Computed values

compound & space group & functional & result \\
\hline
Cl5K3Pd & P4/mbm & r2SCAN+rVV10 & nearest neighbours (Pd–Cl) 2.30 Å; nearest neighbours (K–Cl) 3.05 Å \\
Am4Br4O3 & Pmm2 & r2SCAN+rVV10 & nearest neighbours (Am–O) 2.28 Å; nearest neighbours (Am–Br) 3.05 Å \\
ClPSe2Sr4 & I4/mmm & r2SCAN+rVV10 & nearest neighbours (Sr–P) 2.94 Å; nearest neighbours (Sr–Cl) 3.08 Å; nearest neighbours (Sr–Se) 3.09 Å \\
Au4GaBi2Sb & P2/m & r2SCAN & nearest neighbours (Au–Ga) 2.68 Å; nearest neighbours (Au–Sb) 2.79 Å; nearest neighbours (Au–Bi) 2.92 Å \\